Compound & Space group & System & Theory & Remark & Result \\
\hline
B6 Nb1 Ta2 & P6/mmm & - & LDA (VWN) & - & density of states within about 0.2 eV of the Fermi energy 0.322 states/eV per atom \\
Sc4Ge2Br3Cl & Cm & - & DFT-LDA & - & density of states within about 0.2 eV of the Fermi energy 0.200 states/eV per atom \\
TiPdNiGa & F-43m & - & OFR2 & - & density of states within about 0.2 eV of the Fermi energy 0.811 states/eV per atom; average electron speed at the Fermi level 2.941 10⁵ m/s \\
FePt2Ni & P4/mmm & +1% biaxial strain in the (001) plane, other dimensions held & r2SCAN+rVV10 & - & density of states within about 0.2 eV of the Fermi energy 0.607 states/eV per atom; average electron speed at the Fermi level 4.196 10⁵ m/s; spin polarization P close to the Fermi level -54.91 %; maximum local spin moment 3.463 μ_B \\
L12 Pt3Ag & Pm-3m & -1.6% uniaxial strain along [001] & WC & doubtful & density of states within about 0.2 eV of the Fermi energy 0.935 states/eV per atom \\
Cu1 Ga1 Zn1 & P-62m & on the lattice of IrZnGa & DFT-LDA & doubtful & density of states within about 0.2 eV of the Fermi energy 0.264 states/eV per atom \\
TaCuPtPd & I-4m2 & - & DFT-LDA & - & density of states within about 0.2 eV of the Fermi energy 0.859 states/eV per atom; average electron speed at the Fermi level 2.492 10⁵ m/s \\
C3 Mo2 Ti2 & C2/m & +1.5% biaxial strain in the (001) plane & GGA-PBEsol & - & density of states within about 0.2 eV of the Fermi energy 0.387 states/eV per atom; strain-induced change in total energy 7.723 meV atom⁻¹; mean biaxial stress (tension positive) 7.144 GPa \\
Ge2 N2 O1 & I4/mmm & - & r2SCAN+rVV10 & - & density of states within about 0.2 eV of the Fermi energy 0.094 states/eV per atom \\
B2 Fe2 Ga1 & Cmmm & - & r²SCAN & - & density of states within about 0.2 eV of the Fermi energy 0.186 states/eV per atom; spin polarization P close to the Fermi level 24.69 %; maximum local spin moment 1.609 μ_B \\
Re2 V1 & I4/mmm & - & DFT-LDA & - & density of states within about 0.2 eV of the Fermi energy 0.780 states/eV per atom; average electron speed at the Fermi level 5.722 10⁵ m/s \\
Co1 W1 & Pmma & - & r²SCAN & - & density of states within about 0.2 eV of the Fermi energy 0.828 states/eV per atom; average electron speed at the Fermi level 3.936 10⁵ m/s \\